With r²SCAN+rVV10, we obtain for a (10-3)-oriented surface of TiTe3 (titanium tritelluride) (P2_1/m, No. 11) (remark: perhaps lowered by a distortion) a surface energy of 0.3 J m-2.